{"formula": "ZrAl2BaO6", "sg": "No. 123", "xc": "PW91", "hole conductivity effective mass (directional harmonic mean) [m0]": 0.805}
{"formula": "CdSnO2", "sg": "No. 36", "case": "at 1 GPa", "xc": "rev-vdW-DF2", "remark": "doubtful: the gap is so narrow that the bands may be inverted", "hole conductivity effective mass (directional harmonic mean) [m0]": 0.598}
{"formula": "B2PN", "sg": "No. 115", "case": "-1.6% biaxial strain in the (001) plane", "xc": "PBE+D3", "hole conductivity effective mass (directional harmonic mean) [m0]": 0.261, "elastic strain energy [meV/atom]": 7.113, "average in-plane stress (σxx + σyy)/2 (tensile > 0) [GPa]": -8.454}
{"formula": "PbBi2RuO6", "sg": "R32", "case": "at 6 GPa", "xc": "mBJ", "hole conductivity effective mass (directional harmonic mean) [m0]": 1.415, "largest on-site spin moment [Bohr magnetons]": 1.517}
{"formula": "ordered AlSe0.5S0.5", "sg": "No. 160", "case": "at 4.5 GPa", "xc": "PBE+D3(BJ)", "hole conductivity effective mass (directional harmonic mean) [m0]": 0.408}
{"formula": "GeSi2N4", "sg": "No. 6", "xc": "GFN1-xTB (tight binding)", "hole conductivity effective mass (directional harmonic mean) [m0]": 1.985}
{"formula": "SnSSe", "sg": "Cm", "case": "+1% uniaxial strain along [010]", "xc": "PBE+D3(BJ)", "remark": "doubtful", "hole conductivity effective mass (directional harmonic mean) [m0]": 0.835}
{"formula": "ordered W0.75Mo0.25SSe", "sg": "No. 6", "case": "-0.75% uniaxial strain along [010]", "xc": "PBE", "hole conductivity effective mass (directional harmonic mean) [m0]": 0.794}
{"formula": "ordered In0.5Ga0.5AlO3", "sg": "No. 8", "xc": "RPBE", "remark": "doubtful", "hole conductivity effective mass (directional harmonic mean) [m0]": 3.021}
{"formula": "Al2PAs", "sg": "R3m", "xc": "revPBE", "hole conductivity effective mass (directional harmonic mean) [m0]": 0.285}
{"formula": "SrPbTi2O6", "sg": "P4mm", "xc": "PW91", "hole conductivity effective mass (directional harmonic mean) [m0]": 1.520}
{"formula": "ZnHgSiSe2S2", "sg": "No. 81", "case": "-3% biaxial strain in the (110) plane", "xc": "PBE+D3(BJ)", "hole conductivity effective mass (directional harmonic mean) [m0]": 0.560}
{"formula": "ordered YTa0.5Nb0.5O4", "sg": "No. 5", "case": "+0.75% uniaxial strain along [001]", "xc": "r²SCAN", "hole conductivity effective mass (directional harmonic mean) [m0]": 1.790}
{"formula": "ordered WSe0.25Te1.75", "sg": "No. 156", "case": "-1% uniaxial strain along [1-100]", "xc": "revTPSS", "remark": "doubtful", "hole conductivity effective mass (directional harmonic mean) [m0]": 1.462}
{"formula": "ordered YSc2.5In0.5N4", "sg": "No. 123", "xc": "r²SCAN", "remark": "doubtful", "hole conductivity effective mass (directional harmonic mean) [m0]": 0.387}
{"formula": "SnPbTi2O6", "sg": "No. 148", "xc": "PBEsol", "remark": "doubtful", "hole conductivity effective mass (directional harmonic mean) [m0]": 1.880}
{"formula": "Cu3TeS3Cl", "sg": "R3m", "xc": "WC", "hole conductivity effective mass (directional harmonic mean) [m0]": 0.829}
{"formula": "ordered Ba0.5Sr0.5ZrO3", "sg": "No. 38", "case": "-2.4% uniaxial strain along [001]", "xc": "AM05", "hole conductivity effective mass (directional harmonic mean) [m0]": 1.216}
{"formula": "Mo3S5Te", "case": "2D form", "xc": "PBEsol", "hole conductivity effective mass (directional harmonic mean) [m0]": 0.672}
{"formula": "Si2CO6", "sg": "No. 5", "case": "-1.2% uniaxial strain along [010]", "xc": "PBE+D3", "hole conductivity effective mass (directional harmonic mean) [m0]": 2.905}
{"formula": "Li6SiMoO8", "sg": "Pm", "case": "+1.5% biaxial strain in the (001) plane", "xc": "PBE", "remark": "doubtful", "hole conductivity effective mass (directional harmonic mean) [m0]": 7.090}
{"formula": "ScGaO3", "sg": "R32", "xc": "PBEsol", "remark": "doubtful", "hole conductivity effective mass (directional harmonic mean) [m0]": 1.404}
{"formula": "ordered Cd0.5Zn0.5Te", "sg": "No. 156", "case": "+1% biaxial strain in the (0001) plane, other dimensions held", "xc": "PBE", "hole conductivity effective mass (directional harmonic mean) [m0]": 0.173, "elastic strain energy [meV/atom]": 1.570, "average in-plane stress (σxx + σyy)/2 (tensile > 0) [GPa]": 0.855}
{"formula": "SnHfSi2O8", "sg": "No. 119", "xc": "PBEsol", "hole conductivity effective mass (directional harmonic mean) [m0]": 2.337}
{"formula": "Al3Ga2InN6", "sg": "No. 8", "case": "-1.2% biaxial strain in the (010) plane", "xc": "PBE+D3", "remark": "doubtful", "hole conductivity effective mass (directional harmonic mean) [m0]": 0.902}
{"formula": "Be2C", "sg": "Fm-3m", "case": "-0.75% uniaxial strain along [111]", "xc": "TPSS", "hole conductivity effective mass (directional harmonic mean) [m0]": 0.314}
{"formula": "SnSiO4", "sg": "P63mc", "case": "on the lattice of GeSiO4", "xc": "PBEsol", "remark": "doubtful", "hole conductivity effective mass (directional harmonic mean) [m0]": 3.175}
{"formula": "Mg2Cd3HgTe6", "sg": "Cm", "xc": "LDA", "hole conductivity effective mass (directional harmonic mean) [m0]": 0.184}
{"formula": "SiGe3O8", "sg": "C2", "case": "-2% uniaxial strain along [010]", "xc": "GLLB-SC", "hole conductivity effective mass (directional harmonic mean) [m0]": 3.014}
{"formula": "ordered In0.5Ga0.5S", "sg": "No. 164", "xc": "PBE+D3(BJ)", "hole conductivity effective mass (directional harmonic mean) [m0]": 0.320, "GH [GPa]": 18.41, "modulus of elasticity (Hill average) [GPa]": 46.26, "elastic constant C11 [GPa]": 88.33, "elastic constant C12 [GPa]": 26.61}
{"formula": "PdBeF6", "sg": "No. 148", "case": "-2.4% biaxial strain in the (0001) plane", "xc": "revPBE", "hole conductivity effective mass (directional harmonic mean) [m0]": 3.305}
{"formula": "Zn3STe2", "sg": "No. 21", "case": "+2.4% biaxial strain in the (001) plane", "xc": "AM05", "hole conductivity effective mass (directional harmonic mean) [m0]": 0.222, "elastic strain energy [meV/atom]": 6.124, "average in-plane stress (σxx + σyy)/2 (tensile > 0) [GPa]": 1.638}